Calculated properties

HCOOH* → CHOH* + O* on Ru(0001) precovered with 2.9 PF3/nm², 1.02 nm² of surface per periodic cell
functional: harmonic transition-state theory on RPBE//rev-vdW-DF2
remark: any barrier to entering the layer is left out
log10 of the reactive sticking probability at 300 °C, assuming no blocking by the layer: -12.5

the reaction Ir(C2H4)2(acac)* → Ir(C2H4)2* + acac* on Ir(211) precovered with 6.6 CH3 per nm², 1.82 nm² cell, acac: acetylacetonate
functional: harmonic transition-state theory on RPBE//rev-vdW-DF2
remark: the barrier may be far too high, as the path may not begin at the reactant's lowest pose; any barrier to entering the layer is left out; DFT didn't follow the whole path; may be too fast, as any rise to the separated fragments isn't counted
log10 of the reactive sticking probability at 300 °C, assuming no blocking by the layer: -43.2